formula; symmetry; method; elastic Debye temperature θD [K]
tetragonal Zn2SnSiN4; I-4; PBEsol; 562.0
monoclinic YLuNb2O8; Cm; PBEsol; 350.7
tetragonal Al5P2As2Sb; I-4m2; PBEsol; 393.6
tetragonal YScIn2N4; P4mm; HISS; 610.6
orthorhombic ZrHf3CN3; Amm2; PBEsol; 557.1
AuPd; P-6m2; PBEsol; 236.3
rhombohedral NaBiSe2; R3m; PBEsol; 186.6
tetragonal MgBeGe2As4; I-4; PBEsol; 327.7
rhombohedral Pd4AgAu3; R-3m; SevenNet-l3i5 (machine-learned potential); 221.2
trigonal Zn6SSe5; P3m1; PBEsol; 281.2
BaCaZnMg; F-43m; PBEsol; 197.0
orthorhombic Nb4Mo3Ir; Pmmm; PBEsol; 387.4
monoclinic SrTa2SO5; Cm; PBEsol; 314.1
monoclinic Fe8CoNi3; C2/m; MEAM (force field); 395.6
trigonal K2AgIrCl6; P-3m1; PBEsol; 124.6
tetragonal MoPd3; I4/mmm; HSE06; 389.8
Mg2SeTe; R-3m; WC; 325.3
rhombohedral NaAgPbSnCl6; R3; PET-OMat-S (machine-learned potential); 113.6
tetragonal MgAgSn2; P4/mmm; PBEsol; 161.6
trigonal BeZn2SeTe2; P3m1; PBEsol; 267.4
trigonal MgCd4ZnTe6; P3m1; PBEsol; 167.1
monoclinic Sc3Co6AlIn2; C2/m; PBEsol; 435.8
tetragonal Cr2Ga; I4/mmm; PBEsol; 527.6
Cs5HBr2F2; C2/m; PBEsol; 127.7